Simulation summary

Within DFT (r2SCAN), Ca2Pt2Cd (Immm) (remark: not checked against measurements) is found to have a share of the projected density of states at the Fermi level (Cd s orbitals) of 7 % and a share of the projected density of states at the Fermi level (Cd p orbitals) of 8 %.